First-principles data

* Si0.5Ge0.5(100)-(2×1):Cl (one Cl per dimer atom), etch step (*Ge)(*Si)GeCl2 + H(g) → (*Ge)GeHCl2 + *Si• (H• breaking the Ge-Si back bond, from the Ge side; once the site has reacted with 1 Cl2), at a site with one Ge that starts bonded to Cl at 2.18, Cl at 2.27, Si at 2.44 and Ge at 2.52 Å, whose 2.44 Å bond breaks, 1.22 nm² cell: transition-state theory on RPBE//r²SCAN+rVV10 (remark: r2SCAN+rVV10 missed its lab check on barriers; a lower path may exist; for an etchant aimed at that atom, though a free one may go elsewhere; includes the strain of a crowded layer; one random arrangement of the alloy; semilocal DFT tends to lower or remove radicals' barriers) base-10 logarithm of the reaction rate in s⁻¹ per unoccupied site, starting from the gaseous reactant at 1 Torr and 25 °C 0.2, base-10 logarithm of the reaction rate in s⁻¹ per unoccupied site, starting from the gaseous reactant at 1 Torr and 250 °C 2.5, base-10 logarithm of the reaction rate in s⁻¹ per unoccupied site, starting from the gaseous reactant at 1 Torr and 600 °C 3.7
* hexagonal Os in P63/mmc, nitrogen interstitial (N_{i}), at 1 bar N2, assuming no compound formation: PBEsol on rescaled r²SCAN geometries (remark: the same calculation in r2SCAN missed its lab check on heats of solution) log₁₀ ceq (dissolved N atoms per host atom, T = 100 °C) -46.4, log₁₀ ceq (dissolved N atoms per host atom, T = 400 °C) -27.8, log₁₀ ceq (dissolved N atoms per host atom, T = 800 °C) -19.1